Computed values

With r²SCAN, we obtain for scandium iron silicide (Sc2Fe3Si3) (Cmmm) (remark: the magnetic order is undecided) a magnetic moment of 0.00 μB/atom.
With r2SCAN+U, we obtain for chromium titanium oxide (CrTiO3) (R3c) a magnetic moment of 0.40 μB/atom.
Calculations on strontium tungsten germanide (SrW5Ge3) (Cmcm) with r²SCAN yield a magnetic moment of 0.00 μB/atom.
Calculations on bismuth selenide (Bi4Se5) (P2_1/m) with r2SCAN+rVV10 yield a magnetic moment of 0.00 μB/atom.
With r2SCAN+U, we obtain for ruthenium vanadium oxide (Ru2VO5) (Pmn2_1) (remark: the magnetic order is undecided) a magnetic moment of 0.16 μB/atom.
With r²SCAN, we obtain for the Fe-Al compound Fe2Al3 (I4/mmm) a magnetic moment of 0.00 μB/atom.
Calculations on yttrium zinc selenide (Y2Zn2Se5) (I4/mmm) with r2SCAN+rVV10 yield a magnetic moment of 0.00 μB/atom.
With r2SCAN+rVV10, we obtain for osmium selenide (OsSe2) (Pa-3) a magnetic moment of 0.00 μB/atom.
Calculations on potassium nickel oxide (KNi2O4) (P2_1/m) with r2SCAN+U (remark: the magnetic order is undecided) yield a magnetic moment of 0.14 μB/atom.
With r²SCAN, we obtain for ruthenium silicide (RuSi3) (C2/c) a magnetic moment of 0.00 μB/atom.
With HSE, we obtain for sodium nickel oxide (NaNiO2) (P3_121) a magnetic moment of 0.00 μB/atom.
With r2SCAN+rVV10, we obtain for Mg2P2O6·10H2O (P-1) a magnetic moment of 0.00 μB/atom.
Calculations on Mo2SiO5 (I4_1/amd) with HSE yield a magnetic moment of 0.00 μB/atom.
With r²SCAN, we obtain for Pt2WO5 (C2/m) a magnetic moment of 0.00 μB/atom.
With r²SCAN, we obtain for TaCo4Ge4 (P21) a magnetic moment of 0.01 μB/atom.
With r²SCAN, we obtain for Cs3OI (Pm-3m) a magnetic moment of 0.00 μB/atom.